Simulation summary

DFT-r2SCAN predicts that MgVPd4 (P4/mmm) has a bulk elastic modulus of 147 GPa.

DFT-r2SCAN gives Y2RuPd (P4/mmm) a bulk elastic modulus of 107 GPa.

DFT-r2SCAN predicts that Na3MoO3N (Pmn21) has a bulk elastic modulus of 45 GPa.

DFT-r2SCAN predicts that V2Pt3Zn (P4/mmm) has a bulk elastic modulus of 205 GPa.